* gas-phase ion-pair formation e⁻ + TaCl4(NHMe) → TaCl3(NHMe)⁺ + Cl⁻ + e⁻: B2GP-PLYP-D3(BJ)//ωB97X-D3(BJ) (remark: not checked against measurements) 0 K thermochemical limit for the reaction 6.86 eV
* an isolated pair of neutral Mg and Sb atoms, lowest electronic state found, relative to the separate atoms: scalar-relativistic CCSD(T) (remark: not checked against measurements) interaction energy ΔE_int at 0.6 Å 680.2 eV, interaction energy ΔE_int at 0.7 Å 424.6 eV, interaction energy ΔE_int at 0.8 Å 268.3 eV, interaction energy ΔE_int at 0.9 Å 167.2 eV, interaction energy ΔE_int at 1 Å 106.0 eV, interaction energy ΔE_int at 1.1 Å 69.20 eV
* amorphous In-Zn-O with In:Zn = 1:3, O atom (bonded to 2 In and 2 Zn at 1.95 to 2.08 Å), defect-free, quenched sample 3: r2SCAN with semicore states (remark: such values missed their lab check; a learned potential made the glass) ¹⁷O quadrupolar coupling constant C_Q 3.52 MHz
* tetragonal (P42/nmc) Hf0.5Zr0.5O2 doped with 6.25 at.% Ti (cation basis), clamped to the polar phase's (111) plane at -1% biaxial strain, in its own lowest orientation, one quasi-random Hf15Zr15Ti2O64 cell: DFT-LDA (remark: not checked against measurements; the tetragonal cell is distorted, and is tetragonal only on average) min(apc, bpc, cpc) 5.014 Å, pseudocubic lattice parameter bpc, with apc ≤ bpc ≤ cpc 5.032 Å, long-axis lattice parameter of the pseudocubic cell 5.124 Å
* cubic GaP, zinc in an interstitial position (Zn(i)), charge +2, no free-carrier scattering, 1e20 defects/cm³: PBEsol (partly with r2SCAN force constants) + T-matrix and Boltzmann transport (remark: the same calculation in r2SCAN missed its lab check on dopants that give free carriers; the defect's scattering is probably a little low) lattice thermal conductivity at room temperature with a boundary scattering length of 20 nm 5.88 W/m-K, lattice thermal conductivity at room temperature with a boundary scattering length of 100 nm 11.7 W/m-K, lattice thermal conductivity at room temperature with a boundary scattering length of 1000 nm 21.7 W/m-K
* gas-phase dissociation Al(iPr)3⁻ → Al(iPr)2⁻ + iPr: ωB97M-V//ωB97X-D3(BJ) (remark: not checked against measurements) dissociation energy at 0 K 2.10 eV
* gas-phase reaction Al(CH3)Cl2 → AlCl2 + CH3: ωB97M(2)//PBE0-D3(BJ) (remark: not checked against measurements) enthalpy change for the reaction at 298 K 353.5 kJ/mol
* dissociative electron attachment to gas-phase MgI(NH2) yielding Mg(NH2)⁻ + I: PBE0-D3(BJ)//ωB97X-D3(BJ) (remark: not checked against measurements) 0 K thermochemical limit for the reaction 2.45 eV